Calculated properties

According to r2SCAN+rVV10, Y4Te2SeS4 in C2/m (evaluated at temperature T = 600 K) has a phonon frequency below which 50% of the heat is carried for a grain size of 100 nm of 60 cm⁻¹ and a phonon frequency below which 90% of the heat is carried for a grain size of 100 nm of 255 cm⁻¹.
According to r²SCAN, strontium hydride chloride in P4/nmm (evaluated at temperature T = 300 K) has a phonon frequency below which 50% of the heat is carried for a grain size of 100 nm of 90 cm⁻¹ and a phonon frequency below which 90% of the heat is carried for a grain size of 100 nm of 147 cm⁻¹.
According to r2SCAN+rVV10, Ag6TaNbS8 in P-4m2 (at 300 K) has a phonon frequency below which 50% of the heat is carried for a grain size of 100 nm of 24 cm⁻¹ and a phonon frequency below which 90% of the heat is carried for a grain size of 100 nm of 49 cm⁻¹.
At the r²SCAN level, MnCa6N5 in P63/mcm (evaluated at temperature T = 300 K) shows a phonon frequency below which 50% of the heat is carried for a grain size of 100 nm of 102 cm⁻¹ and a phonon frequency below which 90% of the heat is carried for a grain size of 100 nm of 242 cm⁻¹.
At the r²SCAN level, TiMg2SiN4 in Pmn21 (evaluated at temperature T = 300 K) shows a phonon frequency below which 50% of the heat is carried for a grain size of 100 nm of 157 cm⁻¹ and a phonon frequency below which 90% of the heat is carried for a grain size of 100 nm of 325 cm⁻¹.
At the r2SCAN+rVV10 level, aluminium trichloride in C2/m (evaluated at temperature T = 300 K) shows a phonon frequency below which 50% of the heat is carried for a grain size of 100 nm of 78 cm⁻¹ and a phonon frequency below which 90% of the heat is carried for a grain size of 100 nm of 196 cm⁻¹.
At the r²SCAN level, MnSrLi3N3 in R-3 (evaluated at temperature T = 600 K) shows a phonon frequency below which 50% of the heat is carried for a grain size of 100 nm of 74 cm⁻¹ and a phonon frequency below which 90% of the heat is carried for a grain size of 100 nm of 223 cm⁻¹.
According to r2SCAN+U, HfMnO3 in R-3 (evaluated at temperature T = 300 K) has a phonon frequency below which 50% of the heat is carried for a grain size of 100 nm of 72 cm⁻¹ and a phonon frequency below which 90% of the heat is carried for a grain size of 100 nm of 210 cm⁻¹.
According to r2SCAN+U, Sn2CoO5 in Cmcm (evaluated at temperature T = 300 K) has a phonon frequency below which 50% of the heat is carried for a grain size of 100 nm of 83 cm⁻¹ and a phonon frequency below which 90% of the heat is carried for a grain size of 100 nm of 292 cm⁻¹.
At the r2SCAN+rVV10 level, CmHCl2 in R3m (at 600 K) shows a phonon frequency below which 50% of the heat is carried for a grain size of 100 nm of 63 cm⁻¹ and a phonon frequency below which 90% of the heat is carried for a grain size of 100 nm of 115 cm⁻¹.
At the r2SCAN+rVV10 level, Zr2Br3Cl3 in P-62m (evaluated at temperature T = 300 K) shows a phonon frequency below which 50% of the heat is carried for a grain size of 100 nm of 49 cm⁻¹ and a phonon frequency below which 90% of the heat is carried for a grain size of 100 nm of 172 cm⁻¹.
According to r²SCAN, BaZrTeO6 in P-31c (at 300 K) has a phonon frequency below which 50% of the heat is carried for a grain size of 100 nm of 64 cm⁻¹ and a phonon frequency below which 90% of the heat is carried for a grain size of 100 nm of 253 cm⁻¹.
According to r²SCAN, Ba2InSbO6 in Fm-3m (at 600 K) has a phonon frequency below which 50% of the heat is carried for a grain size of 100 nm of 103 cm⁻¹ and a phonon frequency below which 90% of the heat is carried for a grain size of 100 nm of 519 cm⁻¹.
At the r²SCAN level, beryllium monosulfide in P63mc (evaluated at temperature T = 300 K) shows a phonon frequency below which 50% of the heat is carried for a grain size of 100 nm of 202 cm⁻¹ and a phonon frequency below which 90% of the heat is carried for a grain size of 100 nm of 284 cm⁻¹.
According to r2SCAN+U, NiCu2F5 in Cmcm (evaluated at temperature T = 300 K) has a phonon frequency below which 50% of the heat is carried for a grain size of 100 nm of 60 cm⁻¹ and a phonon frequency below which 90% of the heat is carried for a grain size of 100 nm of 173 cm⁻¹.
At the r²SCAN level, lanthanum yttrium sulfide in P21/m (evaluated at temperature T = 300 K) shows a phonon frequency below which 50% of the heat is carried for a grain size of 100 nm of 55 cm⁻¹ and a phonon frequency below which 90% of the heat is carried for a grain size of 100 nm of 147 cm⁻¹.